Computed values

Compound, Case, Functional, Remark, Result
BH2N(CH3)2(a) → N(CH3)2(a) + BH2(a) on the molybdenum (111) surface, -, optB88-vdW//rev-vdW-DF2, not checked against measurements, ΔE_rxn (species adsorbed separately) -0.27 eV
pristine Ru(0001), "reaction Hf(NMe2)4 → C8H23HfN4* + H* (by C-H scission; Hf(NMe2)4 = tetrakis(dimethylamido)hafnium) at a full inhibitor layer of methanesulfonic acid (bound by MeSO3H → CH3SO3* + ½ H2; 5.7 per nm²), 1.57 nm² cell", rev-vdW-DF2//r2SCAN+rVV10, "not checked against measurements; a product has no bond to the surface, and might desorb; includes a rearrangement of the surface; the inhibitors move aside, over an unknown barrier", "reaction energy before product desorption, relative to the separated reactants -1.56 eV"
CHCHCO* + O* → CCHCO* + OH* on Rh(111), -, optB88-vdW//rev-vdW-DF2, not checked against measurements, ΔE_rxn (species adsorbed separately) 0.29 eV
reaction Ir(acac)3* + O* → Ir(acac)2* + CH3C(O)2CHC(CH3)O* on Ir(111), acac: acetylacetonate, r2SCAN+rVV10//rev-vdW-DF2, this method puts whole depositions too far uphill, ΔE_rxn (species adsorbed separately) -0.99 eV
"SiO2 (amorphous, Si-CH3 coverage 4.1 nm⁻²)", "etch step (*O)3Si(CH3) + HF(g) + HF(g) → (*O)2SiF(CH3) + *OH + HF(g) (HF breaking the Si-O back bond, with a second HF as the proton's relay), at the Si that starts bonded to O at 1.61, O at 1.64, O at 1.66 and C at 1.84 Å, whose 1.66 Å bond breaks, 1.45 nm² cell", rev-vdW-DF2//r2SCAN+rVV10, not checked against measurements; may include the release of crowding strain; one patch of a glass that a learned potential made; one site of one small amorphous model, E(separated products) − E(separated reactants) -1.61 eV; energy of reaction from infinitely separated reactants to surface-bound products prior to desorption -1.94 eV
pristine W(110), "reaction Ru(EtCp)(NC4H4) → C11H12NRu* + H* (by C-H scission; Ru(EtCp)(NC4H4) = (ethylcyclopentadienyl)(pyrrolyl)ruthenium), 1.13 nm² cell", optB88-vdW//r2SCAN+rVV10, not checked against measurements, "reaction energy before product desorption, relative to the separated reactants -4.36 eV"
"Si(100)-(2×1) slab fully Cl-capped at the dimers, one Cl per dimer atom", "etch step (*Si)2SiCl2 → the surface without it + SiCl2(g) (SiCl2 leaving; once the site has reacted with 1 HCl), 1.18 nm² cell", RPBE//r2SCAN+rVV10, r2SCAN+rVV10 missed its lab check on desorption; includes the strain of a crowded layer, net reaction energy after product desorption 1.14 eV; desorption energy of the volatile product -0.44 eV
SiI loss from the ring (cyclo[CH(SiI)CHCHCHCH]* → (Cp)* + SiI*) on the Si-terminated (011) face of IrSi with axes b < a < c, -, RPBE//rev-vdW-DF2, not checked against measurements; an adsorbate has partly split, ΔE_rxn (species adsorbed separately) 0.13 eV
surface reaction Al(CH3CH(CH2)CH3)3Cl(ads) → Al(CH3CH(CH2)CH3)2Cl(ads) + CH3CH(CH2)CH3(ads) on aluminum-terminated Al3Ta(110), -, rev-vdW-DF2, this method puts whole depositions too far uphill; a pose with a barely broken bond is lower, ΔE_rxn (species adsorbed separately) -0.51 eV
dissociation of adsorbed CH2OH into adsorbed HCHO and H on the Co/Si-terminated CoSi2(110) surface, -, r2SCAN+rVV10//rev-vdW-DF2, not checked against measurements, ΔE_rxn (species adsorbed separately) -0.79 eV
the reaction SiH3N(CH3)2* → N(CH3)2* + SiH3* on Si-terminated Mo3Si(110), -, r2SCAN+rVV10//rev-vdW-DF2, not checked against measurements, ΔE_rxn (species adsorbed separately) 0.49 eV
elementary step Al(CH3)3F* + RuF4* → Al(CH3)2F* + Ru(CH3)F4* on Al-terminated RuAl(100), -, optB88-vdW//rev-vdW-DF2, this method puts whole depositions too far uphill, ΔE_rxn (species adsorbed separately) 0.06 eV
reaction H2* + I* → HI* + H* on Cu(111), -, optB88-vdW//rev-vdW-DF2, not checked against measurements, ΔE_rxn (species adsorbed separately) 1.27 eV